First-principles data

When Br on S's site in 2H-MoS2 (P63/mmc) is calculated with r2SCAN+rVV10 with HSE06 band edges, the emission width at 300 K (hole capture at charge 0) is 0.19 eV.
When a Zn self-interstitial (Zn(i)) in ordered Mg0.75Zn0.25O (Pmmm, orthorhombic) is calculated with r2SCAN with HSE06 band edges (remark: further charges may be stable), the emission width at 300 K (hole capture at charge +1) is 0.71 eV.
We ran r2SCAN with HSE06 band edges on N on O's site in HgCdO2 (R-3m) and found that its emission width at 300 K (hole capture at charge -1) is 0.33 eV.
We ran r2SCAN with HSE06 band edges on a S self-interstitial (S(i)) in B3 MgS and found that its emission width at 300 K (hole capture at charge -2) is 0.52 eV.
When O-site Cl (Cl(O)) in tilasite (CaMg(AsO4)F) (8f site, fractional coordinates 0.18, 0.44, 0.92) is calculated with r2SCAN with HSE06 band edges, the emission width at 300 K (hole capture at charge -1) is 0.76 eV.
When N on O's site in YAG (Y3Al5O12) (Ia-3d) is calculated with r2SCAN with HSE06 band edges, the emission width at 300 K (electron capture at charge 0) is 0.74 eV.
When As on Ga's site in Ga8SbAs7 (F-43m) (site 16e at 0.13 0.13 0.13) is calculated with hybrid DFT (HSE06) (remark: further charges may be stable), the emission width at 300 K (electron capture at charge +2) is 0.24 eV.
We ran r2SCAN with HSE06 band edges on N on O's site in In2SnO5 (Cmcm) (site 4c at 0 0.75 0.25) and found that its emission width at 300 K (hole capture at charge -1) is 0.48 eV.